Simulation summary

Q: What does hybrid DFT (HSE06) give for the C interstitial in α-niobium dioxide (remark: this charge state isn't settled)?
A: The distance from the C atom to its nearest neighbour, O (charge +6) is 1.42 Å, the distance from the C atom to its nearest neighbour, O (charge +4) is 1.43 Å, the distance from the C atom to its nearest neighbour, O (charge +2) is 1.42 Å and the distance from the C atom to its nearest neighbour, Nb (charge 0) is 2.12 Å.

Task: estimate the DD-RSH-CAM result for a C dopant on a Zr site in HZO [P2_1] (alloy with ordered site occupancies) (remark: this charge state isn't settled).
Answer: distance from the C atom to its nearest neighbour, O (charge +4) 1.23 Å and displacement of the C atom from the lattice site (charge +4) 1.17 Å